Simulation summary

[DFT-LDA] TaS2, 2D sheet: density of states within about 0.2 eV of the Fermi level = 0.756 states/eV per atom
[MS2] SbGaSe2Te, 2D sheet, bilayer, one layer rotated by 180°, Se directly above Se: density of states within about 0.2 eV of the Fermi level = 0.138 states/eV per atom
[DFT (PBEsol)] IrO2, 2D sheet, bilayer, one layer rotated by 180°, O directly above O: density of states within about 0.2 eV of the Fermi level = 0.823 states/eV per atom
[r2SCAN+D3(BJ)] InBiPBr, 2D sheet, bilayer, 180° twist, Bi on top of In (remark: doubtful): density of states within about 0.2 eV of the Fermi level = 0.189 states/eV per atom
[PBE+D3(BJ)] Al2PbGeI2, 2D sheet, bilayer, 180° twist, I on top of Al: density of states within about 0.2 eV of the Fermi level = 0.342 states/eV per atom, binding energy of the two layers = 0.275 J/m²
[PBE+D3(BJ)] CuAl2S4, 2D sheet, bilayer, one layer rotated by 180°, S directly above S: density of states within about 0.2 eV of the Fermi level = 0.300 states/eV per atom, binding energy of the two layers = 0.538 J/m²
[DFT (PBEsol)] CdSiSeTe2, 2D sheet, parallel bilayer, Te-on-Si stacking (remark: doubtful): density of states within about 0.2 eV of the Fermi level = 0.374 states/eV per atom
[DFT-LDA] HgGeSe2, 2D sheet, 2L, θ = 180°, Se-over-hollow registry: density of states within about 0.2 eV of the Fermi level = 0.193 states/eV per atom
[DFT-LDA] HfSTe, 2D sheet, bilayer, 180° twist, S on top of Te: density of states within about 0.2 eV of the Fermi level = 0.236 states/eV per atom
[DFT (r2SCAN)] NbSSe, 2D sheet, bilayer, 180° twist, Se on top of S: density of states within about 0.2 eV of the Fermi level = 0.881 states/eV per atom
[RPBE+D3] SnTe2, 2D sheet, bilayer, parallel stacking, Te above subsurface Te (remark: doubtful): density of states within about 0.2 eV of the Fermi level = 0.452 states/eV per atom
[rev-vdW-DF2] B2CTe, 2D sheet, parallel bilayer, B-on-Te stacking: density of states within about 0.2 eV of the Fermi level = 0.225 states/eV per atom, binding energy of the two layers = 0.699 J/m²